{"formula": "La2 O7 Ti2", "sg": "P21, no. 4", "xc": "DFT (r2SCAN)", "energy above the hull (EAH) [meV/atom]": 0.0, "cohesive energy of the solid [eV per atom]": 7.01, "D_calc [g/cm3]": 5.76, "measured": "density 5.78 g/cm³ (monoclinic layered perovskite, theoretical density from unit cell)"}